Simulation summary

When a C atom (bonded to 3 H and Al) of intact adsorbed AlMeCl2 on α-cristobalite SiO2(101) surface with 2.4 OSi(CH3)3 and 2.4 OH groups per nm² (adsorbed at a surface density of 0.61 × 10¹⁴ per cm²) is calculated with PBEsol ΔSCF on r2SCAN+rVV10 geometries (remark: not checked against measurements; one of several forms of this termination), the core-level C 1s binding-energy shift (relative to C bonded to 3 H and Al in gaseous AlMeCl2) is -2.08 eV.
When a C atom (in C5MoO5; bonded to O and Mo, and to 3 Ta of the surface; one of 3 alike) of the adsorbed product of the step Mo(CO)6 → Mo(CO)5* + CO* on bare Ta(110) slab (adsorbed at a surface density of 0.81 × 10¹⁴ per cm²) is calculated with r2SCAN ΔSCF on r2SCAN+rVV10 geometries (remark: not checked against measurements; the product may have lower forms), the C 1s core-level shift (work function of the adsorbate-free surface added) with respect to C bound to O and Mo in gaseous molybdenum hexacarbonyl is -4.18 eV, the initial-state part of the C 1s shift (relative to C bonded to O and Mo in gaseous hexacarbonylmolybdenum, after adding the adsorbate-free surface's work function) is -0.73 eV and the final-state (screening) part of the C 1s shift (relative to C bonded to O and Mo in gaseous hexacarbonylmolybdenum, after adding the adsorbate-free surface's work function) is -3.45 eV.
When a C atom (in C6H19N3OTa; bonded to 3 H and N; one of 6 alike) of the adsorbed product of the step O-Ta(NMe2)4* + H2O → O-Ta(NMe2)3(OH)* + HNMe2 (earlier: Ta(NMe2)5 binds at O-H and loses NMe2 as HNMe2) on a-InGaZnO4 with OH coverage of 6.9 nm⁻² (adsorbed at a surface density of 0.86 × 10¹⁴ per cm²) is calculated with HSE06 ΔSCF on r2SCAN+rVV10 geometries (remark: not checked against measurements; one small patch, and a learned potential made the glass; the surface is metastable, as it has a lower form; the product may have lower forms), the C 1s BE shift, ref. C bonded to 3 H and N in gaseous Ta(NMe2)5 is -0.43 eV.
When a C atom (bonded to 2 H, N and C; 2.9 Å above the adsorbate-free surface's top heavy atom; one of 4 alike) of intact adsorbed Ta(NtBu)(NEt2)3 on bare α-Al2O3(0001) (coverage 0.73 per nm²) is calculated with HSE06 ΔSCF on r2SCAN+rVV10 geometries (remark: not checked against measurements; partly dissociated, with a bond stretched by over 18%), the core-level C 1s binding-energy shift (relative to C bonded to 2 H, N and C in gaseous Ta(NtBu)(NEt2)3, a mean over 6 such atoms) is -0.51 eV.
We ran r2SCAN ΔSCF on r2SCAN+rVV10 geometries on a C atom (bonded to H, 2 C and O) of intact adsorbed AlMe2(OiPr) on F/Si(100)-(2×1) (1 ML, one F per dimer atom) (adsorbed at a surface density of 0.85 × 10¹⁴ per cm²) (remark: not checked against measurements; at best metastable, as a reacted form is lower; less sure, as electrons probably drifted into a level that the hole pulls down) and found that its C 1s core-level shift with respect to C bound to H, O and 2 C in gas-phase dimethylaluminum isopropoxide is 0.96 eV and its final-state shift ΔEf of the C 1s level relative to C bonded to H, O and 2 C in gaseous Me2Al(O-i-Pr) is -1.69 eV.
When a C atom (in C3H9Si; bonded to 3 H and Si; one of 3 alike) of reacted SiMe3Cl (split into C3H9Si (on F) and Cl (on Ga)) on β-Ga2O3(010) fluorinated with 2.9 terminal F and 8.7 bridging F per nm² (adsorbed at a surface density of 0.73 × 10¹⁴ per cm²) is calculated with PBEsol ΔSCF on r2SCAN+rVV10 geometries (remark: not checked against measurements; the surface is metastable, as it has a lower form; other products may be lower), the ΔBE(C 1s) vs. C bonded to 3 H and 1 Si in Me3SiCl(g) is -0.13 eV.
We ran HSE06 ΔSCF on a C atom (bonded to 1 H at 1.11 Å and 3 Si at 1.92 to 1.93 Å; bonded to the added H; 2.3 Å into the 4H-SiC from the interface) at interstitial H (charge +1; 3.3 Å into the 4H-SiC from the interface) in a stack of nitrided SiO2/4H-SiC(11-20) (remark: atoms' shifts narrowly missed their lab check; one small model of the interface) and found that its ΔEB(C 1s) relative to the mean EB inside the 4H-SiC without the defect is 1.67 eV.
When a C atom (bonded to O and Co, and to 3 Co of the surface; one of 2 alike) of intact adsorbed CoCp(CO)2 on bare Co(0001) slab (adsorbed at a surface density of 1.19 × 10¹⁴ per cm²) is calculated with r2SCAN ΔSCF on r2SCAN+rVV10 geometries (remark: not checked against measurements), the C 1s binding energy shift vs. C bound to O and Co in gaseous CpCo(CO)2 (adsorbate-free surface's work function added) is -2.43 eV, the initial-state part of the C 1s shift (relative to C bonded to O and Co in gaseous CoCp(CO)2, after adding the adsorbate-free surface's work function) is 0.82 eV and the final-state (screening) part of the C 1s shift (relative to C bonded to O and Co in gaseous CoCp(CO)2, after adding the adsorbate-free surface's work function) is -3.25 eV.
When a C atom (bonded to 3 H and N; one of 6 alike) of intact adsorbed SiH(NMe2)3 on pristine monoclinic HfO2(-111) (adsorbed at a surface density of 0.76 × 10¹⁴ per cm²) is calculated with PBEsol ΔSCF on r2SCAN+rVV10 geometries (remark: not checked against measurements), the C 1s XPS chemical shift vs. gas-phase SiH[N(CH3)2]3 (C bonded to 3 H and N) is -0.37 eV.
When a C atom (in C5H4F3O2, which has no bond to the surface; bonded to 3 F and C) of reacted trifluoroacetylacetone (enol) (split into C5H4F3O2 (with no bond to the surface) and H (on N)) on β-Si3N4(0001) with 6.0 NH2 and 6.0 NH per nm² (coverage 0.67 per nm²) is calculated with HSE06 ΔSCF on r2SCAN+rVV10 geometries (remark: not checked against measurements; other products may be lower; less sure, as electrons probably drifted into a level that the hole pulls down), the core-level C 1s binding-energy shift (relative to C bonded to 3 F and C in gaseous Htfac) is -2.19 eV.
We ran HSE06 ΔSCF on r2SCAN+rVV10 geometries on a C atom (bonded to H, O and 2 C) of intact adsorbed iPrOH on fluorine-terminated anatase TiO2(101) with 5.2 terminal and 5.2 bridging F atoms per square nanometre (adsorbed at a surface density of 0.86 × 10¹⁴ per cm²) (remark: not checked against measurements) and found that its C 1s CLS vs. gaseous iPrOH (C bonded to H, O and 2 C) is 0.71 eV.
When a C atom (bonded to 3 H and C; one of 3 alike) of intact adsorbed tBuOH on bare Ir(111) slab (adsorbed at a surface density of 0.98 × 10¹⁴ per cm²) is calculated with r2SCAN ΔSCF on r2SCAN+rVV10 geometries (remark: not checked against measurements), the core-level C 1s binding-energy shift (relative to C bonded to 3 H and C in gaseous tBuOH, after adding the adsorbate-free surface's work function) is -0.64 eV, the initial-state part of the C 1s shift (relative to C bonded to 3 H and C in gaseous tBuOH, after adding the adsorbate-free surface's work function) is 1.44 eV and the final-state (screening) part of the C 1s shift (relative to C bonded to 3 H and C in gaseous tBuOH, after adding the adsorbate-free surface's work function) is -2.08 eV.
We ran RPBE ΔSCF on r2SCAN+rVV10 geometries on a C atom (bonded to H, 2 C and Co, and to Ru of the surface; one of 4 alike) of intact adsorbed CoCp2 on bare Ru(0001) slab (adsorbed at a surface density of 0.99 × 10¹⁴ per cm²) (remark: not checked against measurements; may be in another magnetic state) and found that its XPS chemical shift of C 1s vs. C bonded to 4 H in CH4(g) (adsorbate-free surface work function added) is -1.28 eV.
We ran PBEsol ΔSCF on r2SCAN+rVV10 geometries on a C atom (bonded to 3 H and C) of intact adsorbed (1,3-cyclohexadiene)(methylcyclopentadienyl)iridium on bare Cu(111) slab (adsorbed at a surface density of 0.67 × 10¹⁴ per cm²) (remark: not checked against measurements; partly dissociated, with a bond stretched by over 18%) and found that its core-level C 1s binding-energy shift (relative to C bonded to 3 H and C in gaseous Ir(MeCp)(chd), after adding the adsorbate-free surface's work function) is -1.00 eV.
When a C atom (in C2H3O2, which has no bond to the surface; bonded to 3 H and C) of reacted acetic acid (split into C2H3O2 (with no bond to the surface) and H (on N)) on GaN(0001) slab with a mixed top termination of 75% Ga–NH2 and 25% Ga–NH3 (adsorbed at a surface density of 0.95 × 10¹⁴ per cm²) is calculated with PBEsol ΔSCF on r2SCAN+rVV10 geometries (remark: not checked against measurements; the slab has an unscreened polarization field; other products may be lower), the ΔBE(C 1s) vs. C bonded to 3 H and C in AcOH(g) is -2.67 eV.
We ran PBEsol ΔSCF on r2SCAN+rVV10 geometries on a C atom (in C2H6N; bonded to 3 H and N; one of 2 alike) of the adsorbed product of the step Sn(NMe2)4 → Sn(NMe2)3* + NMe2* on pristine wurtzite ZnO(10-10) (adsorbed at a surface density of 0.75 × 10¹⁴ per cm²) (remark: not checked against measurements; the product may have lower forms) and found that its C 1s core-level shift relative to C bonded to 3 H and N in gas-phase Sn(NMe2)4 is -0.86 eV.
When a C atom (bonded to 3 H and N; one of 4 alike) of intact adsorbed SiMe2(NMe2)2 on clean MgO(100) surface (adsorbed at a surface density of 0.71 × 10¹⁴ per cm²) is calculated with PBEsol ΔSCF on r2SCAN+rVV10 geometries (remark: not checked against measurements), the C 1s photoemission peak shift on the binding-energy scale, taking C coordinated to 3 H and one N in vapor-phase SiMe2(NMe2)2 as zero is -0.42 eV.
We ran RPBE ΔSCF on r2SCAN+rVV10 geometries on a C atom (bonded to 3 H and C; one of 3 alike) of intact adsorbed tBuOH on bare CoSi2(111), ending in a Si-Co-Si trilayer (coverage 0.91 per nm²) (remark: not checked against measurements; the hole is probably overscreened in this small cell) and found that its core-level C 1s binding-energy shift (relative to C bonded to 3 H and C in gaseous tBuOH, after adding the adsorbate-free surface's work function) is -0.20 eV.
When a C atom (in C12H30N4W; bonded to 3 H and N; one of 4 alike) of reacted W(NtBu)2(NMe2)2 (split into C10H24N3W (on N and Ta) and C2H6N (on Ta)) on clean, distorted cubic TaN(100) surface (adsorbed at a surface density of 0.65 × 10¹⁴ per cm²) is calculated with r2SCAN ΔSCF on r2SCAN+rVV10 geometries (remark: not checked against measurements; the thin slab distorts; the surface is metastable, as it has a lower form; the slab is probably too thin, so it may be 0.4 eV off; other products may be lower), the core-level C 1s binding-energy shift (relative to C bonded to 3 H and N in gaseous W(NtBu)2(NMe2)2, after adding the adsorbate-free surface's work function) is -1.69 eV, the initial-state part of the C 1s shift (relative to C bonded to 3 H and N in gaseous W(NtBu)2(NMe2)2, after adding the adsorbate-free surface's work function) is 0.41 eV and the final-state (screening) part of the C 1s shift (relative to C bonded to 3 H and N in gaseous W(NtBu)2(NMe2)2, after adding the adsorbate-free surface's work function) is -2.10 eV.
When a C atom (in C2H6N; bonded to 3 H and N; one of 2 alike) of the adsorbed product of the step Ti(NMe2)4 → Ti(NMe2)3* + NMe2* on bare Mo(110) slab (adsorbed at a surface density of 0.89 × 10¹⁴ per cm²) is calculated with RPBE ΔSCF on r2SCAN+rVV10 geometries (remark: not checked against measurements; the product may have lower forms), the core-level C 1s binding-energy shift (relative to C bonded to 3 H and N in gaseous Ti(NMe2)4, a mean over 8 such atoms, after adding the adsorbate-free surface's work function) is -0.87 eV.
When a C atom (in C5H7O2; bonded to O and 2 C, and to Rh of the surface; one of 2 alike) of the adsorbed product of the step Cu(acac)2 → Cu(acac)* + acac* on bare Rh(111) slab (adsorbed at a surface density of 1.01 × 10¹⁴ per cm²) is calculated with r2SCAN ΔSCF on r2SCAN+rVV10 geometries (remark: not checked against measurements; the product may have lower forms), the XPS chemical shift of C 1s vs. C bonded to 4 H in CH4(g) (adsorbate-free surface work function added) is -0.75 eV, the carbon 1s chemical shift (initial-state part, relative to carbon bonded to 4 H in CH4 vapour, after adding the work function of the surface without adsorbates) is 3.66 eV and the final-state (FS) term of the C 1s CLS (ref. C bound to 4 H in CH4 gas, adsorbate-free surface WF added) is -4.41 eV.
We ran HSE06 ΔSCF on r2SCAN geometries on a defect pair of niobium substituting for zirconium and carbon substituting for oxygen in monoclinic zirconia [P21/c] (charge -1, on the O site with 4 Zr at 2.15 to 2.27 Å, atom: C with 1 Nb at 1.93 Å and 3 Zr at 2.20 to 2.28 Å, part of the defect) (remark: such values missed their lab check) and found that its C 1s binding energy minus that of interstitial carbon in charge state +4 is -11.61 eV.
When a C atom (in C4H12NSi; bonded to 2 H, N and C; one of 2 alike) of the adsorbed product of the step SiH2(NEt2)2 → SiH2(NEt2)* + NEt2* on clean TiN(100) surface (adsorbed at a surface density of 0.86 × 10¹⁴ per cm²) is calculated with RPBE ΔSCF on r2SCAN+rVV10 geometries (remark: not checked against measurements; the program warned about the relaxation's electronic state; the product may have lower forms; the hole is probably overscreened in this small cell), the core-level C 1s binding-energy shift (relative to C bonded to 2 H, N and C in gaseous SiH2(NEt2)2, after adding the adsorbate-free surface's work function) is -1.44 eV.
We ran HSE06 ΔSCF on r2SCAN+rVV10 geometries on a C atom (bonded to H and 2 C; one of 5 alike) of intact adsorbed aniline on clean In0.5Ga0.5As(110) surface (adsorbed at a surface density of 0.69 × 10¹⁴ per cm²) (remark: not checked against measurements; the alloy is an ordered stand-in) and found that its C 1s core-level shift (CLS) vs. C bonded to H and 2 C in gas-phase aniline, averaged over 5 such atoms is -0.21 eV.